DFT results

| crystal | case | functional | remark | shortest Hf-O bond distance [Å] | longest Hf-O bond distance [Å] | interatomic distance of the Hf-Cl bond (substrate to adsorbate) [Å] |
|---|---|---|---|---|---|---|
| surface-hydroxylated m-HfO₂(001) (7.6 OH_br/nm²) | surface Hf atom (bonded to 6 O, and to Cl of the adsorbate; 1.1 Å below the adsorbate-free surface's top heavy atom) beside the adsorbed product of the step O-H* + TaCl5 → O-TaCl4* + HCl, areal coverage of 0.95 per square nanometer | r2SCAN+rVV10 | the product may have lower forms | 2.05 | 2.22 | 2.73 |